Cd2Bi2Te5 in #164 / DFT (LDA) (remark: doubtful) / electronic density of states near the Fermi level (within about 0.2 eV): 0.092 states/eV per atom